First-principles data

compound, space group, system, functional, result, experimental value
Zr6CBi, R-3, -, HSE06, computed electronic band gap 0.00 eV, -
NbCo2NiSi5, P3m1, "[1-100] axis strained by +1.5%, remaining dimensions unchanged", MS1, D(E) averaged from about 0.2 eV below to about 0.2 eV above E_F 0.222 states/eV per atom, -
tetragonal rutile stannic oxide, -, -, r²SCAN, D_calc 6.902 g/cm3; avg. NN distance r_NN 2.059 angstrom; unit-cell parameter a 4.760 angstrom; lattice parameter c 3.201 angstrom; mean Sn-site bond distance (CN = 6) 2.064 angstrom, "density 7 g/cm³ (cassiterite, synthetic), a = 4.738, c = 3.187 Å (cassiterite)"
BaAu2P2, I4/mmm, -, PBEsol, D(E) averaged from about 0.2 eV below to about 0.2 eV above E_F 0.222 states/eV per atom, -
Ti3Mo2Al, P4/mmm, at 8 GPa, HSE06, computed electronic band gap 0.00 eV, -
TiV3Pb2Ge2, P3m1, -, LDA, mean atomic volume 17.4 Å³ per atom, -
In4Al3N7, R3m, on the lattice of Sc4Al3N7, r2SCAN+rVV10, hole effective mass (harmonic mean over directions) 0.673 m0, -
Cs4RuO4, C2/m, -, HSE06, computed electronic band gap 1.90 eV, -